Simulation summary

hybrid DFT (HSE06) gives a (100)-oriented ordered AgIn0.5Ga0.5SeTe surface (C2) (d_slab = 6.2 Å) (remark: doubtful: the cells may differ in a second way, such as a distortion that only some of them made, so their differences needn't come from the stated change) an E_surf of 0.46 J m⁻². hybrid DFT (HSE06) predicts that the (110) surface of TiAgAl2 (P4mm) (8.4 Å film) (remark: doubtful: it includes the strain energy of another functional's geometry) has an E_surf of 1.30 J m⁻². DFT (r2SCAN) gives the (100) surface of Sc4GeS3 (I4/mmm) (13.1 Å film) an E_surf of 0.70 J m⁻². SevenNet-l3i5 (machine-learned potential) predicts that a (110)-oriented Hf2NbAg surface (P4/mmm) (d_slab = 9.5 Å) has an E_surf of 1.30 J m⁻². r2SCAN-L gives a (10-10)-oriented Y3RhGa3Si2 surface (P-62m) (d_slab = 17.7 Å) (remark: doubtful: it includes the strain energy of another functional's geometry) an E_surf of 1.15 J m⁻². WC gives a (001)-oriented pyrite-type SiN2 surface (d_slab = 6.7 Å) an E_surf of 2.51 J m⁻². DFT (PBEsol) predicts that a (110)-oriented Hf5Rh4Zn surface (P4/mmm) (d_slab = 9.3 Å) has an E_surf of 1.76 J m⁻². PET-OMat-S (machine-learned potential) predicts that a (001)-oriented SrCuSn2 surface (Cmcm) (d_slab = 9.0 Å) has an E_surf of 0.61 J m⁻². hybrid DFT (HSE06) predicts that a (10-10)-oriented IrRhPd surface (P-3m1) (d_slab = 9.4 Å) (remark: doubtful: it includes the strain energy of another functional's geometry) has an E_surf of 2.32 J m⁻². hybrid DFT (HSE06) gives a (001)-oriented Sc3SiSe surface (P21/m) (d_slab = 15.1 Å) (remark: doubtful: it includes the strain energy of another functional's geometry) an E_surf of 0.82 J m⁻². vdW-DF3-opt1 gives a (010)-oriented CdSbO2Cl surface (P21/m) (d_slab = 6.0 Å) (remark: doubtful: it includes the strain energy of another functional's geometry) an E_surf of 0.65 J m⁻². DFT (PBEsol) gives the (100) surface of Cs2CaI4 (I4/mmm) (9.1 Å film) an E_surf of 0.12 J m⁻². PET-MAD-S 1.6 (machine-learned potential) gives a (100)-oriented Sr2Pd2Bi3 surface (C2/m) (d_slab = 10.6 Å) an E_surf of 0.43 J m⁻². r2SCAN+SOC gives the (101) surface of MoNi4 (I4/m) (11.9 Å film) (remark: doubtful: it includes the strain energy of another functional's geometry) an E_surf of 2.99 J m⁻². PET-OMAD-S (machine-learned potential) gives a (100)-oriented Ta5Mo2 surface (I4/mmm) (d_slab = 4.8 Å) an E_surf of 3.07 J m⁻². DFT (PBEsol) predicts that a (100)-oriented La2Ni3Si2 surface (C2/m) (d_slab = 9.5 Å) has an E_surf of 1.35 J m⁻². WC predicts that the (101) surface of Cs2TeCl4Br2 (I4/mmm) (12.2 Å film) (remark: doubtful: it includes the strain energy of another functional's geometry) has an E_surf of 0.04 J m⁻². hybrid DFT (HSE06) gives a (100)-oriented Zr2TaGe2 surface (P4/mbm) (d_slab = 10.4 Å) (remark: doubtful: it includes the strain energy of another functional's geometry) an E_surf of 2.57 J m⁻². BEEF-vdW gives a (010)-oriented Ba2IrO3 surface (Immm) (d_slab = 8.0 Å) (remark: doubtful: it includes the strain energy of another functional's geometry) an E_surf of 0.98 J m⁻². DFT (PBEsol) gives a (110)-oriented YScCu2 surface (P4/mmm) (d_slab = 9.4 Å) an E_surf of 1.26 J m⁻². PET-OMat-S (machine-learned potential) gives a (010)-oriented PdTeSe surface (P21/m) (d_slab = 5.9 Å) an E_surf of 0.54 J m⁻². DFT (PBEsol) gives a (100)-oriented Hf4CN surface (I41md) (d_slab = 11.3 Å) an E_surf of 2.46 J m⁻². vdW-DF3-opt2 predicts that a (100)-oriented ordered CdSe0.5Te0.5 surface (P4/nmm) (d_slab = 8.3 Å) (remark: doubtful: it includes the strain energy of another functional's geometry) has an E_surf of 0.25 J m⁻². HSE03 gives a (001)-oriented TiMoSi4 surface (C2/m) (d_slab = 7.1 Å) (remark: doubtful: it includes the strain energy of another functional's geometry) an E_surf of 1.38 J m⁻².